Computed values

Calculations on F at the Σ5 (310)[001] symmetric tilt grain boundary in fcc Au (substituting for Au on the boundary plane, one solute atom per 0.54 nm²) with r²SCAN (remark: this method missed its lab check) yield a solute segregation energy, referenced to a substitutional site in bulk Au (negative values favour segregation) of -0.25 eV.